Computed values

Calculations on the gas-phase dissociative electron attachment e⁻ + Si(iBu)Cl3 → Si(iBu)Cl2 + Cl⁻ with CCSD(T)//ωB97X-D3(BJ) (remark: not checked against measurements) yield an Eth (thermochemical, 0 K) of 1.25 eV. Calculations on an O vacancy near the a-Al2O3/monolayer-MoS2 interface (6.2 Å into the amorphous Al2O3 from interface 1, total charge 0, reaction: the O vacancy + H2 → 2 H on its cations) with RPBE (remark: one path at one site in one model; may include a change elsewhere in the stack; the H2 is bound to the site; more than one step, with one saddle converged; not checked against measurements) yield an apparent reaction barrier measured from the isolated neutral site and gaseous H2 of 1.31 eV. Calculations on F⁻-mediated splitting of In(OH)2(H2O)-NHIn(OH)2(H2O) (InN model cluster) at its In–N bond under aqueous conditions (3 added explicit waters, c(etchant) = 1 mol/L, via initial addition of the new group to the metal) with PBE0-D3(BJ)/SMD//B3LYP-D4 (remark: this method missed its lab check; includes the metal's uptake of water; the metal may hold too few waters; forms with a further bridge, which can be much lower, were left out) yield a Gibbs free energy of the reactant complex relative to the separated reactants at 25 °C of -9.3 kJ/mol, a Gibbs free energy change at 25 °C from the separated reactants to transition state 1 (In-F bond-forming step) of 18.3 kJ/mol, a free energy of the second transition state (In–N bond breaking) relative to the isolated reactants at 25 °C of 41.6 kJ/mol and a ΔG of the product complex vs. separated reactants (25 °C) of -23.6 kJ/mol. Calculations on decomposition of adsorbed Co(CO)3(NO) to adsorbed Co(CO)2(NO) and adsorbed CO on the Co(0001) surface with RPBE//rev-vdW-DF2 (remark: this method puts whole depositions too far uphill; a ligand is bound by another atom than usual) yield a reaction energy relative to isolated adsorbed species, without coadsorbate interactions of -0.13 eV. With DD-r2SCAN, we obtain for Zn on Al's site next to a vacancy of Al in wurtzite AlN (P63mc) (net spin 2 μB at charge 0 and 3 μB at charge -1) (remark: the spin is unsure; may be a broken-symmetry spin state) an acceptor ionization energy (-/0) of 2.17 eV and a transition level ε(-/0) measured down from the CBM of 4.48 eV. Calculations on the Al-terminated θ-CuAl2(001) surface with one Al atom at 4.7 Å depth replaced by Pd with rev-vdW-DF2 (remark: this method missed its lab check on pure metals) yield an E_f(Pd_Al) with respect to solid Pd and Al of -0.80 eV. Calculations on the ligand transfer F* + TiCl4 → Cl* + TiFCl3, which hands Cl to a top Hf atom (originally bonded to 6 F) on HfF4 (amorphous) (1.39 nm² slab cell) with ωB97M-V//r2SCAN+rVV10 (remark: not checked against measurements; one site of one small amorphous model) yield a pre-reaction adsorption energy, negative for a bound state of -0.89 eV, a reaction energy from the separated reactants to the separated products of -0.07 eV, a reaction energy before product desorption, relative to the separated reactants of -0.86 eV and a desorption energy (E_des) of the gas-phase product of 0.79 eV. With RPBE on rescaled r2SCAN geometries, we obtain for O bound to the Mo vacancy in MoP (#187) (O with 2 Mo and 4 P neighbors) (remark: not checked against measurements) a ZPE-uncorrected E_bind(O_i–vacancy) with attraction taken as positive of 1.01 eV and an Eb(O–vacancy) for interstitial O (positive = bound, incl. r²SCAN ZPE) of 1.03 eV. With B2GP-PLYP-D3(BJ)//ωB97X-D3(BJ), we obtain for dissociative electron ionisation of an isolated VCl3(NiPr2) molecule giving neutral VCl2(NiPr2), Cl⁺ and 2 outgoing electrons (remark: not checked against measurements; spin-contaminated) an Eth (thermochemical, 0 K) of 15.58 eV. With rev-vdW-DF2 on r2SCAN+rVV10 geometries, we obtain for one K atom on free-standing monolayer 1H-MoSe2 with a vacancy of one Mo and all its six Se neighbours (remark: the same calculation in r2SCAN+rVV10 missed its lab check; the empty opening is metastable) an E_ads at the most favorable site, referenced to the isolated atom, positive for binding of 3.38 eV, a saddle-point energy for passing through, measured from the free-atom limit of -2.54 eV, a lowest-energy-site energy with respect to an adatom on the pristine monolayer of -2.11 eV and a transition-state energy for passing through the sheet, relative to an adatom on the pristine sheet of -1.27 eV. Calculations on the etch reaction 1/2 Ga2O3(s) + 3 HCl(g) + PEt3(g) → GaCl3(PEt3)(g) + 1.5 H2O(g) of Ga2O3 in its bulk form (C2/m) with RPBE//r2SCAN+rVV10 (remark: only r2SCAN+rVV10 has a lab check's verdict) yield a ΔE_overall per atom removed of -2.20 eV. Calculations on gaseous ZrH2 (name: zirconium dihydride) with G0W0@ωB97X-D3(BJ)//ωB97X-D3(BJ) (remark: not checked against measurements) yield an IE of occupied level 1, numbered from the top with degenerate levels merged of 7.1 eV, an IE of occupied level 2, numbered from the top with degenerate levels merged of 7.3 eV, an IE of occupied level 3, numbered from the top with degenerate levels merged of 9.8 eV, an IE of occupied level 4, numbered from the top with degenerate levels merged of 10.6 eV, an IE of occupied level 5, numbered from the top with degenerate levels merged of 10.7 eV and an IE of occupied level 6, numbered from the top with degenerate levels merged of 36.2 eV. With r²SCAN, we obtain for TaN (P-62m) (ε-phase structure, in tension along [2-1-10], other stresses relaxed) a bond distance r_Ta–N (bond with the largest elongation, ε_tensile = 12.5%) of 2.230 angstrom, a bond distance r_Ta–N (bond with the largest elongation, ε_tensile = 15%) of 2.287 angstrom, a bond distance r_Ta–N (bond with the largest elongation, ε_tensile = 17.5%) of 2.364 angstrom, a bond distance r_Ta–N (bond with the largest elongation, ε_tensile = 19%) of 2.460 angstrom, a bond distance r_Ta–N (bond with the largest elongation, ε_tensile = 19.6%) of 2.495 angstrom and a bond distance r_Ta–N (bond with the largest elongation, ε_tensile = 20%) of 2.521 angstrom. Calculations on a complex of a gallium substitutional and cobalt at an interstitial site in c-Si (charge 0, spin 1, about C3v symmetry, nucleus: Si with 4 Si at 2.34 to 2.39 Å and 1 Co at 2.45 Å, 2.45 Å from the atom with the most spin, mean of 3 alike) with PBEsol on HSE06 geometries yield a spin density integrated over the atom's Voronoi cell of 0.026 electrons. With r²SCAN, we obtain for a Zn atom (bonded to 4 O; 3.48 Å from the defect) at an O vacancy holding one H (charge -1; as H on metal; the missing O was bonded to 1 Ga and 3 Zn; nearest metals Zn at 1.8 Å, Zn at 1.9 Å, Ga at 2.3 Å, Zn at 2.4 Å and Zn at 3.3 Å) in amorphous gallium zinc oxide with an atomic Ga:Zn ratio of 1:2 (remark: such values missed their lab check; a learned potential made the glass; metals trap two of the electrons, and in HSE06 such forms are almost never as stable as charge +1; includes a lasting rearrangement of the glass) a ⁶⁷Zn quadrupole coupling constant (C_Q) of 22.9 MHz and a η (EFG) of 0.64. Calculations on gaseous SbCl2(NEtMe) (name: dichloro(ethylmethylamido)antimony) with ωB97M-V//ωB97X-D3(BJ) yield a Sb 5p character of the added electron's orbital in the geometry-optimised anion of 73 %, a N 2p character of the added electron's orbital in the geometry-optimised anion of 12 %, a Cl 3p character of the added electron's orbital in the geometry-optimised anion of 10 % and a r_rms (added-electron orbital, anion at its optimized geometry) of 2.0 angstrom. With r²SCAN, we obtain for (111) cleavage of FLi (#225) (cleaved along a stepped path, lateral cell parameters 5.64 Å, 5.64 Å and 60°) (remark: not checked against measurements; a lower structure may be missing; may depend on the slab's thickness) a Griffith work of fracture after relaxation (both fracture surfaces together, lowest-energy structure identified by r2SCAN) of 1.954 J m-2. Calculations on an In atom (bonded to 6 O; 3.05 Å from the defect) at interstitial H (charge -1; as a hydroxyl; nearest metals Zn at 2.2 Å, In at 2.4 Å, Zn at 2.4 Å, Zn at 2.7 Å and Zn at 3.0 Å) in a-InGaZnO (In:Ga:Zn = 1:1:2) with r²SCAN (remark: not checked against measurements; a learned potential made the glass; it may ionize in a larger cell; metals trap two of the electrons, and in HSE06 such forms are almost never as stable as charge +1; without the cell's charged background, about 0.2 eV higher per unit of positive charge; with the core hole its sign may differ) yield an In 1s binding energy shift in the initial-state approximation, relative to the In mean in the pristine film of -0.44 eV and an initial-state ΔBE(In 1s) vs. the same atom without the defect of -0.13 eV. Calculations on one impact of a neutral 25 eV Ar atom on Si0.5Ge0.5(100)-(2×1), with one H on each dimer atom (incident along the normal, on a line that passes 0.67 Å from H 1.4 Å above the top and 1.18 Å from Ge at the top, slab at 0 K) with r2SCAN molecular dynamics (remark: not checked against measurements; a longer run might end differently; one trajectory, not a mean) yield a relaxed depth of the Ar that stays below the host's highest atom, negative above it of 2.5 angstrom, a distance from the Ar that stays to the nearest Si atom (after relaxing) of 2.53 Å and a number of original slab bonds still broken between the remaining atoms after relaxation of 0.00. Calculations on the reaction H* + H* → H2(g) (recombinative desorption) at two top atoms that face each other across a trough (Al-H and As-H) on (110) surface of AlAs, otherwise clean (A_cell = 1.36 nm²) with transition-state theory on HSE06-D3(BJ)//r2SCAN+rVV10 (remark: r2SCAN+rVV10 missed its lab check on barriers) yield a log₁₀(k/s⁻¹) for barrier crossing at 400 °C of 8.5, a log₁₀(k/s⁻¹) for barrier crossing at 550 °C of 9.3 and a log₁₀(k/s⁻¹) for barrier crossing at 700 °C of 9.9. With r2SCAN+rVV10, we obtain for P42/nmc tetragonal ZrO2 containing 6.25% strontium and 6.25% tungsten on the metal sites (fully relaxed, single Zr28Sr2W2O64 SQS) an effective CN of Sr of 7.8, a d_mean(Sr), bond length of 2.446 angstrom, an effective CN of Zr of 6.5, a d_mean(Zr), bond length of 2.147 angstrom, an effective CN of W of 4.6 and a d_mean(W), bond length of 1.856 angstrom. Calculations on the band of the O-H stretch of hydrogen-bonded OH bonded to two Hf (3 modes per cell) at the reacting site before the step N-H* + MoO2Cl2 → N-MoO2Cl* + HCl on aminated monoclinic HfO2(001), with 3.8 bridging NH2 and 3.8 bridging OH per nm² (1.1 nm² cell) with rev-vdW-DF2 yield a mean bond length ⟨r⟩ of the stretching bonds of 1.011 angstrom. Calculations on an In atom (bonded to 6 O; 3.30 Å from the defect) at interstitial H (charge +1; as a hydroxyl; nearest metals Zn at 2.3 Å, Zn at 2.5 Å, Zn at 2.8 Å, Ga at 3.1 Å and Zn at 3.1 Å) in a-InGaZnO (In:Ga:Zn = 3:1:2) with r²SCAN (remark: not checked against measurements; a learned potential made the glass; without the cell's charged background, about 0.2 eV higher per unit of positive charge; with the core hole its sign may differ) yield an In 1s binding energy shift in the initial-state approximation, relative to the In mean in the pristine film of -0.43 eV and an initial-state ΔBE(In 1s) vs. the same atom without the defect of 0.04 eV. Calculations on the gas-phase silylation SiH2I2 + SiH2Cl2 → SiHCl2SiHI2 + H2 with ωB97X-D3(BJ) yield a r(Si–H) of the reacting bond in the first reactant of 1.48 angstrom, a Mayer bond order of the reacting Si-H bond in the first reactant of 0.94, a first reactant's Hirshfeld charge on silicon of 0.24 e, a length of the reacting H–Si bond in the second reactant of 1.47 angstrom and a Mayer bond order (MBO) of the reactive H–Si bond in the second reactant of 0.94. With ωB97M-V//ωB97X-D3(BJ), we obtain for a ligand-exchange intermediate for MoH(O)2Cl(g) + AlH3(g) → MoH2(O)2(g) + AlH2Cl(g) (singlet spin state, its reacting bonds limited to the old molybdenum–chlorine and the new molybdenum–hydrogen) (remark: not checked against measurements) a relative enthalpy ΔH at 298 K (isolated reactants taken as zero) of -175.8 kJ/mol. Calculations on the aqueous cleavage of the Si-O bond of Si(OSiH3)2F-OSiH3 (a cluster model of SiO2) by H3PO4 with H3O⁺ (3 further explicit waters, etchant at 1 mol/L, its parts already together, associative path) with ωB97M-V/SMD//B3LYP-D4 (remark: this method missed its lab check) yield an electronic energy of the first transition state (Si-O bond formation) relative to the separated reactants of -27.6 kJ/mol, an electronic energy of INT1 (adduct) relative to the isolated reactants of -36.4 kJ/mol, an electronic energy of the hydrogen-transfer transition state (TS2) referenced to the infinitely separated reactants of -11.5 kJ/mol, an electronic energy of the second intermediate (adduct) relative to the isolated reactants of -17.1 kJ/mol and an electronic energy change from the separated reactants to transition state 3 (Si-O bond dissociation) of -12.9 kJ/mol. With r2SCAN+rVV10//rev-vdW-DF2, we obtain for the reaction Al(N(CH3)2)2(Cp)* → Al(N(CH3)2)(Cp)* + N(CH3)2* on Al-terminated Ni2Al3(10-11) (remark: the same calculation in rev-vdW-DF2 missed its lab check; an adsorbate's ring lies on the surface, and has nearly left its metal) a forward barrier Ea,fwd, referenced to the adsorbed reactant of 0.99 eV. With PBE0-D3(BJ)//ωB97X-D3(BJ), we obtain for a ligand-exchange intermediate for MoH(O)2Cl(g) + BH3(g) → MoH2(O)2(g) + BH2Cl(g) (singlet, whose only reacting bonds are the old Mo-Cl and the new Mo-H, off the path) (remark: not checked against measurements) a relative enthalpy ΔH at 298 K (isolated reactants taken as zero) of -157.6 kJ/mol. Calculations on Mn occupying a Si site at the coincidence-site-lattice Σ5 (310)[001] symmetric tilt boundary in fluorite CoSi2 (1 solute atom per 0.89 nm²) with r²SCAN (remark: not checked against measurements; the fracture surfaces are metastable; the host has moments that may be an artifact) yield a solute-induced change in the work of separation per solute atom in the Rice-Wang model, solute staying where cleavage leaves it (negative = embrittling) of -0.13 eV, an areal change in separation energy caused by the solute, with no solute rearrangement to other sites on the fracture surface of -0.02 J m-2 and an E(solute at its as-cleaved free-surface site) − E(solute substituted in bulk CoSi2) of -1.11 eV. Calculations on an N vacancy (charge +1; 3.2 Å into the amorphous Si3N4 from the interface; nearest its centre are Si at 1.5 Å, Si at 1.6 Å and N at 2.3 Å) in a stack of Si3N4 on Si(001) with PBEsol on HSE06 geometries (remark: atoms' shifts narrowly missed their lab check; one small model of the interface) yield an initial-state Si 2p XPS shift produced by the defect at a single atomic site 1.5 Å from its center of 0.40 eV, an initial-state Si 2p XPS shift produced by the defect at a single atomic site 1.6 Å from its center of 0.56 eV, an initial-state N 1s XPS shift produced by the defect at a single atomic site 2.3 Å from its center of 0.80 eV, a defect-induced N 1s core-level binding energy shift (initial-state approximation, single atom at 2.4 Å from the defect centre, lower-valued of 2 groups there) of 0.53 eV, an initial-state N 1s core-level shift (CLS) in binding energy due to the defect for a single atom at 2.4 Å from its centre (higher in value of 2 inequivalent sites there) of 0.66 eV and an initial-state N 1s XPS shift produced by the defect at a single atomic site 2.8 Å from its center of 0.58 eV. With B3LYP-D4/C-PCM, we obtain for the second transition state for Zn–Se bond cleavage in Zn(OH)(H2O)2-SeH (ZnSe cluster model) by HF in aqueous solution (3 further explicit waters, etchant at 1 mol/L, a path on which the metal first binds the new group; at this point: Zn-Se breaks) a Zn–Se_LG distance (LG: leaving group) of 3.303 angstrom and a modulus of the imaginary frequency ωi of 64 1/cm. With r²SCAN, we obtain for an O atom (bonded to 4 In; 3.35 Å from the defect) at an O vacancy holding one H (charge +1; as H on metal; the missing O was bonded to 3 In and 1 Ga; nearest metals Ga at 1.9 Å, In at 2.3 Å, In at 2.5 Å, In at 2.8 Å and In at 3.5 Å) in a-InGaZnO (In:Ga:Zn = 10:1:1) (remark: such values missed their lab check; a learned potential made the glass; the sign means little, as η is near 1) a NQCC C_Q for ¹⁷O of -2.58 MHz and a η (EFG) of 0.94.